Simulation summary

Crystal & Symmetry & Method & Result \\
\hline
SrZn4Si2 & Cmmm, No. 65 & r²SCAN & mean Bader charge on strontium atoms 1.34 e; mean Bader charge on zinc atoms 0.03 e; mean Bader charge on silicon atoms -0.73 e \\
SrMg22Zn6 & Fm-3m, No. 225 & r²SCAN & mean Bader charge on strontium atoms 1.15 e; mean Bader charge on magnesium atoms 0.94 e; mean Bader charge on zinc atoms -3.65 e \\